rearranged form of amorphous HfO2 with F, then modified (added HF: 6.7 per nm²), recoil ejection of HfF5 from the surface, kick along the outward normal to the group HfF5 as a whole with ligands that it shared with its neighbours, which has 2 Hf-F and 3 F-Hf bonds to the surface and whose Hf lies 1.62 Å below the highest atom, 1.19 nm² cell at 0 K; r2SCAN (remark: a learned potential made the glass); average Hf-F bond length to the surface before the kick 2.11 Å; average F-Hf bond length to the surface before the kick 2.12 Å; group-internal mean Hf–F bond length, pre-kick 2.04 Å; net charge of the group from Bader analysis before the impulse -0.82 e; net Bader charge of the kicked hafnium atom prior to recoil 2.78 e; average Bader charge on the bonded F neighbours prior to recoil -0.75 e